Simulation summary

1. AuInMg (Pnma, no. 62): DFT-r2SCAN heat of formation -0.41 eV/atom
2. BeKO4V (I-4, no. 82): DFT-r2SCAN heat of formation -2.67 eV/atom